DFT results

CH2C(O)CHC(CH2)O* dissociation to CH2C(O)CHC(CH)O* + H* at the (100) surface of iridium / harmonic transition-state theory on rev-vdW-DF2 (remark: this method missed its lab check on barriers) / log10 of the forward rate constant in s⁻¹ (200 °C): 7.9 / log10 of the forward rate constant in s⁻¹ (300 °C): 8.8 / log10 of the forward rate constant in s⁻¹ (400 °C): 9.5 / log10 of the backward rate constant in s⁻¹ (300 °C, per site at unit coverages): 6.9
reaction AlCpCl* → AlCl* + (Cp)* on Al/Ir-terminated IrAl(110) / harmonic transition-state theory on RPBE//rev-vdW-DF2 (remark: an adsorbate's ring lies on the surface, and has nearly left its metal) / log10 of the forward rate constant in s⁻¹ (200 °C): 9.6 / log10 of the forward rate constant in s⁻¹ (300 °C): 10.3 / log10 of the forward rate constant in s⁻¹ (400 °C): 10.8
the reaction Si2Cl6* → SiCl2SiCl3* + Cl* on Si-terminated C54-TiSi2(111) precovered with 5.1 I per nm², 1.36 nm² cell / harmonic transition-state theory on RPBE//rev-vdW-DF2 (remark: the layer rearranges into a higher form than its reference, and a lower one may exist; only an estimate, as no saddle converged; may be too fast, as any rise to the separated fragments isn't counted; the reactant is unbound in this method, so this means little) / log10 of the forward rate constant in s⁻¹ (200 °C): -25.7 / log10 of the forward rate constant in s⁻¹ (300 °C): -19.1 / log10 of the forward rate constant in s⁻¹ (400 °C): -14.5
the reaction Pt(cod)* → Pt(cyclo[CH2CH2CHCHCH2CHCHCH])* + H* on Pt(111), cod: 1,5-cyclooctadiene / harmonic transition-state theory on RPBE//rev-vdW-DF2 / log10 of the forward rate constant in s⁻¹ (200 °C): -0.1 / log10 of the forward rate constant in s⁻¹ (300 °C): 2.2 / log10 of the forward rate constant in s⁻¹ (400 °C): 3.8 / log10 of the backward rate constant in s⁻¹ (300 °C, per site at unit coverages): 9.2
conversion of adsorbed HCOOH to adsorbed CHOH plus adsorbed oxygen on Ru(10-15) covered beforehand by 1.2 DMBD per nm², 1.69 nm² cell, dmbd: 2,3-dimethylbutadiene / harmonic transition-state theory on optB88-vdW//rev-vdW-DF2 (remark: the same calculation in rev-vdW-DF2 missed its lab check on clean surfaces' barriers; an adsorbed state may be short-lived) / log10 of the forward rate constant in s⁻¹ (200 °C): 5.8 / log10 of the forward rate constant in s⁻¹ (300 °C): 7.1 / log10 of the forward rate constant in s⁻¹ (400 °C): 8.0
reaction SiH2I2* → SiHI2* + H* on Ni-terminated δ-Ni2Si(100) (axes b < a < c) precovered with 5.7 CO per nm², surface cell area 1.05 nm² / harmonic transition-state theory on r2SCAN+rVV10//rev-vdW-DF2 (remark: the same calculation in rev-vdW-DF2 missed its lab check on clean surfaces' barriers; the layer rearranges into a higher form than its reference, and a lower one may exist; it may split as it lands; no saddle was found on the path) / log10 of the forward rate constant in s⁻¹ (200 °C): 13.0 / log10 of the forward rate constant in s⁻¹ (300 °C): 13.1 / log10 of the forward rate constant in s⁻¹ (400 °C): 13.1
reaction Ru(acac)(CO)* → Ru(acac)* + CO* on Al/Ru-terminated RuAl(110), acac: acetylacetonate / harmonic transition-state theory on RPBE//rev-vdW-DF2 / log10 of the forward rate constant in s⁻¹ (200 °C): 9.1 / log10 of the forward rate constant in s⁻¹ (300 °C): 9.9 / log10 of the forward rate constant in s⁻¹ (400 °C): 10.5 / log10 of the backward rate constant in s⁻¹ (300 °C, per site at unit coverages): 6.1
the reaction Si3H8* → SiH3SiHSiH3* + H* on Si-terminated PtSi(011) (axes b < a < c) precovered with 3.8 CH2CHCH2 per nm², 1.58 nm² cell / harmonic transition-state theory on RPBE//rev-vdW-DF2 (remark: the reactant is unbound in this method, so this means little) / log10 of the forward rate constant in s⁻¹ (200 °C): -10.9 / log10 of the forward rate constant in s⁻¹ (300 °C): -7.1 / log10 of the forward rate constant in s⁻¹ (400 °C): -4.4
reaction Ti(CH3)2Cp2* + H* → Ti(CH3)2(Cp)* + CpH* on Si/Ti-terminated Ti5Si3(0001) / harmonic transition-state theory on optB88-vdW//rev-vdW-DF2 (remark: the same calculation in rev-vdW-DF2 missed its lab check on barriers; the program warned about an electronic state; a much lower path may exist; only an estimate, as no saddle converged) / log10 of the forward rate constant in s⁻¹ (200 °C, per site at unit coverages): -7.4 / log10 of the forward rate constant in s⁻¹ (300 °C, per site at unit coverages): -3.9 / log10 of the forward rate constant in s⁻¹ (400 °C, per site at unit coverages): -1.4 / log10 of the backward rate constant in s⁻¹ (300 °C, per site at unit coverages): -11.1
reaction Co(cyclo[C(CHCH3)CHCHCHCH])* → Co* + cyclo[C(CHCH3)CHCHCHCH]* on Co/Si-terminated CoSi2(110) / harmonic transition-state theory on rev-vdW-DF2 (remark: this method missed its lab check on barriers; the surface itself rearranges) / log10 of the forward rate constant in s⁻¹ (200 °C): 7.5 / log10 of the forward rate constant in s⁻¹ (300 °C): 8.8 / log10 of the forward rate constant in s⁻¹ (400 °C): 9.6
F loss from SiF4* to give SiF3* and F* on the Si-terminated (10-12) facet of TaSi2 already carrying 3.9 Cl adatoms per nm², surface cell area 1.53 nm² / harmonic transition-state theory on r2SCAN+rVV10//rev-vdW-DF2 (remark: the same calculation in rev-vdW-DF2 missed its lab check on clean surfaces' barriers) / log10 of the forward rate constant in s⁻¹ (200 °C): 6.2 / log10 of the forward rate constant in s⁻¹ (300 °C): 7.2 / log10 of the forward rate constant in s⁻¹ (400 °C): 7.8 / log10 of the backward rate constant in s⁻¹ (300 °C, per site at unit coverages): 3.4 / log10 of the reaction probability per collision from the gas (300 °C, if the layer doesn't block it): -5.2
the reaction Ni(CH3N(CH2)CH2CH2N(CH3)CH3)Cl2* → NiCl2* + CH3N(CH2)CH2CH2N(CH3)CH3* on Al-terminated Ni2Al3(10-11) / harmonic transition-state theory on RPBE//rev-vdW-DF2 / log10 of the forward rate constant in s⁻¹ (200 °C): 9.0 / log10 of the forward rate constant in s⁻¹ (300 °C): 9.7 / log10 of the forward rate constant in s⁻¹ (400 °C): 10.2 / log10 of the backward rate constant in s⁻¹ (300 °C, per site at unit coverages): 3.7
reaction N2H4* + I* → NH2NH* + HI* on the Cu(111) surface / harmonic transition-state theory on optB88-vdW//rev-vdW-DF2 (remark: the same calculation in rev-vdW-DF2 missed its lab check on barriers; the path's real top is probably higher; a lower minimum lies just before the saddle; only an estimate, as no saddle converged) / log10 of the forward rate constant in s⁻¹ (200 °C, per site at unit coverages): -4.2 / log10 of the forward rate constant in s⁻¹ (300 °C, per site at unit coverages): -1.3 / log10 of the forward rate constant in s⁻¹ (400 °C, per site at unit coverages): 0.8
I elimination from adsorbed cyclo[CH(SiI3)CHCHCHCH] to adsorbed cyclo[CH(SiI2)CHCHCHCH] plus adsorbed I on the Si-terminated Mo5Si3(110) surface / harmonic transition-state theory on RPBE//rev-vdW-DF2 (remark: an earlier saddle may be higher) / log10 of the forward rate constant in s⁻¹ (200 °C): 7.5 / log10 of the forward rate constant in s⁻¹ (300 °C): 8.5 / log10 of the forward rate constant in s⁻¹ (400 °C): 9.2 / log10 of the backward rate constant in s⁻¹ (300 °C, per site at unit coverages): -3.7 / log10 of the reaction probability per collision from the gas (300 °C): -10.2
reaction AlH(Me-amd)* → AlH* + Me-amd* on Al/Cu-terminated η2-CuAl(001) (axes b < c < a), Me-amd: N,N'-dimethylacetamidinate / harmonic transition-state theory on rev-vdW-DF2 (remark: this method missed its lab check on barriers) / log10 of the forward rate constant in s⁻¹ (200 °C): 5.0 / log10 of the forward rate constant in s⁻¹ (300 °C): 6.5 / log10 of the forward rate constant in s⁻¹ (400 °C): 7.6 / log10 of the backward rate constant in s⁻¹ (300 °C, per site at unit coverages): 6.6
SiBr2(ads) → SiBr(ads) + Br(ads) on NbSi2(10-12) (Si termination, Si precoverage 15.6 nm⁻²), surface cell area 1.53 nm² / harmonic transition-state theory on r2SCAN+rVV10//rev-vdW-DF2 (remark: the same calculation in rev-vdW-DF2 missed its lab check on clean surfaces' barriers; the surface itself rearranges; an adsorbed state may be short-lived; the layer has a lower arrangement that the search missed; the layer is metastable) / log10 of the forward rate constant in s⁻¹ (200 °C): 8.0 / log10 of the forward rate constant in s⁻¹ (300 °C): 8.8 / log10 of the forward rate constant in s⁻¹ (400 °C): 9.4